DFT results

Zr4GaPN2 in P-6m2, neutral P vacancy, 32-atom cell, from the pure elements by HSE (remark: doubtful: it includes the strain energy of another functional's geometry) -> formation energy 3.28 eV